Crystal & Space group & Theory & Result \\
\hline
tetragonal Ca$_{11}$Sb$_{10}$ (calcium antimonide) & I4/mmm & r2SCAN+rVV10 & cell volume per atom 29 Å^3/atom \\
trigonal Rb$_{3}$LaAs$_{2}$O$_{6}$ & P-3m1 & r²SCAN & computed band gap 4.1 eV \\
monoclinic Pd$_{2}$Pt$_{3}$B$_{2}$ (palladium platinum boride) & C2/m & r²SCAN & plasma energy 5.00 eV; √⟨v_F²⟩ 6.01 ×10⁵ m/s; interconnect figure of merit ρλ 12.5 ×10⁻¹⁶ Ω m²; minimum unscreened plasma frequency 4.56 eV; largest intraband plasma frequency 5.51 eV; resistivity–mean free path product along the best axis 11.0 ×10⁻¹⁶ Ω m² \\
orthorhombic Ba$_{2}$PuO$_{3}$ (barium plutonium oxide) & Cmc2$_{1}$ & r²SCAN & m$_{e}$* along c 1.4 mₑ; effective electron mass in the b direction 6.1 mₑ; m$_{e}$* along a 7.3 mₑ \\